Simulation summary

BiBr6Li2Na (space group R-3) by PET-OMat-S (machine-learned potential) -> lowest optical phonon at the zone centre (negative if imaginary) 46.84 cm⁻¹
Ta2Fe3Mn (space group R-3m) by HSE06 -> lowest optical phonon at the zone centre (negative if imaginary) 123.7 cm⁻¹
copper aluminum ditelluride (space group Pm), under 0.5 GPa pressure by MACE-MPA-0+D3(BJ) (machine-learned potential) -> lowest optical phonon at the zone centre (negative if imaginary) 24.50 cm⁻¹
Ga4InAs5 (space group I-4m2) by r2SCAN -> lowest optical phonon at the zone centre (negative if imaginary) 51.89 cm⁻¹
BrCl (space group P2_1/c) by LDA -> lowest optical phonon at the zone centre (negative if imaginary) 27.30 cm⁻¹
GaHf2Sb3 (space group P-4m2) by r2SCAN -> lowest optical phonon at the zone centre (negative if imaginary) 76.40 cm⁻¹
Ba4BrSbTe2 (space group I4/mmm) by vdW-DF-cx -> lowest optical phonon at the zone centre (negative if imaginary) 37.65 cm⁻¹
TlGeI3 (space group R-3) by HISS -> lowest optical phonon at the zone centre (negative if imaginary) 14.46 cm⁻¹
Ga3Hf2W (space group R-3m) by PET-OMAD-S (machine-learned potential) -> lowest optical phonon at the zone centre (negative if imaginary) 68.86 cm⁻¹
TaNbVW (space group F-43m) by PBEsol -> lowest optical phonon at the zone centre (negative if imaginary) 146.9 cm⁻¹, electron-phonon coupling constant λ 0.685, electrons' mean free path at 300 K 4.500 nm
AgMoZn2 (space group P4/mmm) by PET-OMat-S (machine-learned potential) -> lowest optical phonon at the zone centre (negative if imaginary) 75.34 cm⁻¹
CdSeTe4Zn4 (space group R3m), under biaxial strain of +1.2% in the (10-10) plane by PBEsol -> lowest optical phonon at the zone centre (negative if imaginary) 26.14 cm⁻¹